CaGe2O5 (space group P-1), Nb substituting for Ca, 16.7% Nb by r²SCAN → length of lattice vector a 5.441 Å, b-axis lattice constant 5.530 Å, c lattice constant 6.942 Å, lattice volume change on a per-atom basis 1.059 %